First-principles data

Compound; Symmetry; Theory; Remark; Energy of formation [eV/atom]
YInO3; P63cm; LDA; doubtful: it includes the strain energy of another functional's geometry; -3.0
YZr2Zn9; R-3m; MACE-MPA-0 (machine-learned potential); -; -0.3
TlGaSe2 (thallium gallium diselenide); I4/mcm; BLYP; -; -0.6
Zn3Ru2OsF18; P3; SOGGA; doubtful: the cell isn't fully relaxed; -1.8